First-principles data

Calculations on a freestanding sheet of ScGe2SbSe5 (P3m1) (thickness 1 layer) with DFT-LDA (remark: doubtful) yield an ionization energy of 5.2 eV.
With r2SCAN meta-GGA, we obtain for a (1 1 0) slab of CaCl2 (calcium chloride) (Fm-3m) (film 9.4 angstroms in thickness) an ionization energy of 6.6 eV.